Lead incorporated on the carbon sublattice in 4H-SiC (4H polytype, hexagonal C site, neutral charge state, defect concentration 1 × 10²⁰ cm⁻³, orientationally averaged) was studied in HSE06 (partly with r2SCAN force constants) + T-matrix and Boltzmann transport (remark: the same calculation in r2SCAN missed its lab check; from a small supercell, whose images affect the defect strongly), where its κL (300 K, defect mass perturbation only) equals 133 W/(m·K) and its κL (300 K, defect IFC perturbation only) equals 283 W/(m·K).

Lithium incorporated on the gallium sublattice in β-Ga2O3 [C2/m, no. 12] (Ga tetrahedral site, q = -2, defect density 1e20 cm⁻³, without phonon–carrier scattering, orientation-averaged) was studied in HSE06 (partly with r2SCAN force constants) + T-matrix and Boltzmann transport (remark: the same calculation in r2SCAN missed its lab check on dopants that give free carriers; the defect's scattering is probably a little low; the change in the bonds probably reaches beyond the atoms calculated), where its κL (300 K, boundary MFP 20 nm) equals 5.05 W/(m·K), its κL (300 K, boundary MFP 100 nm) equals 7.93 W/(m·K) and its κL (300 K, boundary MFP 1000 nm) equals 11.9 W/(m·K).

Within r2SCAN + T-matrix and Boltzmann transport, a substitutional molybdenum impurity in Si (neutral defect with 2 unpaired electrons) (remark: this method missed its lab check; leaves out scattering by the defect's spin or reorientation) is found to have a 300 K lattice thermal conductivity at a defect density of 1E17 cm-3 of 164 W/(m·K), a lattice thermal conductivity (LTC) with 1 × 10^18 defects/cm^3 at room temperature of 158 W/(m·K), a κ_lat(300 K) at a defect concentration of 1×10¹⁹ cm⁻³ of 131 W/(m·K) and a lattice thermal conductivity at room temperature for a defect concentration of 1 × 10²⁰ cm⁻³ of 72.2 W/(m·K).

Within HSE06 (partly with r2SCAN force constants) + T-matrix and Boltzmann transport, interstitial O in zinc-blende GeSi [F-43m] (ordered model, neutral, 1e20 defects/cm³) (remark: the same calculation in r2SCAN missed its lab check; from a small supercell, whose images affect the defect strongly; the real, disordered material conducts heat much less well; rough, as an atom is too loosely held to be harmonic) is found to have a κL (300 K, boundary MFP 20 nm) of 8.63 W/(m·K), a κL (300 K, boundary MFP 100 nm) of 19.1 W/(m·K) and a κL (300 K, boundary MFP 1000 nm) of 37.1 W/(m·K).

Ce on Al's site in wurtzite AlN [P63mc] (charge +1, no free-carrier scattering, 1e20 defects/cm³, averaged over directions) was studied in PBEsol (partly with r2SCAN force constants) + T-matrix and Boltzmann transport (remark: the same calculation in r2SCAN missed its lab check on dopants that give free carriers; the defect's scattering is probably a little low), where its κL (300 K, boundary MFP 20 nm) equals 27.3 W/(m·K), its κL (300 K, boundary MFP 100 nm) equals 54.2 W/(m·K) and its κL (300 K, boundary MFP 1000 nm) equals 77.5 W/(m·K).

Within r2SCAN + T-matrix and Boltzmann transport, magnesium incorporated on the silicon sublattice in beta-Si3N4 (direction-averaged, q = -2, n_def = 1e20 cm⁻³, carrier-phonon scattering not included) (remark: this method missed its lab check on dopants that give free carriers; this method makes the pure crystal's conductivity far too high) is found to have a κL (300 K, defect mass perturbation only) of 203 W/(m·K).

Within HSE06 (partly with r2SCAN force constants) + T-matrix and Boltzmann transport, selenium incorporated on the oxygen sublattice in α-Al2O3 [R-3c, no. 167] (neutral defect, directionally averaged) (remark: the same calculation in r2SCAN missed its lab check) is found to have a 300 K lattice thermal conductivity at a defect density of 1E17 cm-3 of 37.3 W/(m·K), a lattice thermal conductivity (LTC) with 1 × 10^18 defects/cm^3 at room temperature of 37.1 W/(m·K), a κ_lat(300 K) at a defect concentration of 1×10¹⁹ cm⁻³ of 35.4 W/(m·K), a lattice thermal conductivity at room temperature for a defect concentration of 1 × 10²⁰ cm⁻³ of 26.7 W/(m·K) and a lattice thermal conductivity at room temperature for a defect concentration of 1 × 10²¹ cm⁻³ of 13.2 W/(m·K).

Oxygen at an interstitial site in cubic BN [F-43m, no. 216] (zero net charge) was studied in r2SCAN + T-matrix and Boltzmann transport (remark: this method missed its lab check), where its 300 K lattice thermal conductivity at a defect density of 1E17 cm-3 equals 813 W/(m·K), its lattice thermal conductivity (LTC) with 1 × 10^18 defects/cm^3 at room temperature equals 800 W/(m·K), its κ_lat(300 K) at a defect concentration of 1×10¹⁹ cm⁻³ equals 704 W/(m·K), its lattice thermal conductivity at room temperature for a defect concentration of 1 × 10²⁰ cm⁻³ equals 417 W/(m·K) and its lattice thermal conductivity at room temperature for a defect concentration of 1 × 10²¹ cm⁻³ equals 171 W/(m·K).

ZnTe (zinc telluride) was studied in HSE06 (partly with r2SCAN force constants) + Boltzmann transport (3- and 4-phonon and isotope scattering) (remark: well above measurements, though those samples conduct poorly), where its κL (300 K, boundary MFP 20 nm) equals 2.94 W/(m·K), its κL (300 K, boundary MFP 100 nm) equals 6.39 W/(m·K) and its κL (300 K, boundary MFP 1000 nm) equals 12.6 W/(m·K).

Within HSE06 (partly with r2SCAN force constants) + T-matrix and Boltzmann transport, cobalt incorporated on the aluminum sublattice in AlAs (aluminum arsenide) (defect conc. 1E20/cm3, q = -1, 3 unpaired e⁻, excl. free-carrier scattering) (remark: the same calculation in r2SCAN missed its lab check on dopants that give free carriers; the defect's scattering is probably a little low; leaves out scattering by the defect's spin or reorientation) is found to have a κL (300 K, boundary MFP 20 nm) of 8.09 W/(m·K), a κL (300 K, boundary MFP 100 nm) of 19.4 W/(m·K) and a κL (300 K, boundary MFP 1000 nm) of 39.3 W/(m·K).

Within r2SCAN + T-matrix and Boltzmann transport, Al on Zn's site in wurtzite ZnO [P63mc] (charge +1, no free-carrier scattering, 1e20 defects/cm³, averaged over directions) (remark: this method missed its lab check on dopants that give free carriers) is found to have a κL (300 K, defect mass perturbation only) of 44.4 W/(m·K).

Interstitial N in C [Fd-3m] (charge +1, no free-carrier scattering, 1e20 defects/cm³) was studied in HSE06 (partly with r2SCAN force constants) + T-matrix and Boltzmann transport (remark: the same calculation in r2SCAN missed its lab check on dopants that give free carriers; from a small supercell, whose images affect the defect strongly), where its κL (300 K, boundary MFP 20 nm) equals 61.3 W/(m·K), its κL (300 K, boundary MFP 100 nm) equals 156 W/(m·K) and its κL (300 K, boundary MFP 1000 nm) equals 285 W/(m·K).